Computed values

Calculations on C4H12Br4CuN2 [C2/c] with r2SCAN+D4 yield a net magnetic moment of 0.04 μB per atom.

With HSE06, we obtain for Sr3LaRuZnO8 [Amm2] (-0.8% (100) biaxial strain) a net magnetic moment of 0.21 μB per atom.

Calculations on Ni2ZrSnO6 [R3] (ferromagnetic order) with optB88-vdW yield a net magnetic moment of 0.40 μB per atom.

With r²SCAN, we obtain for CoNiAgCu [Pmm2] ([001] axis strained uniaxially by -1%) a net magnetic moment of 0.64 μB per atom.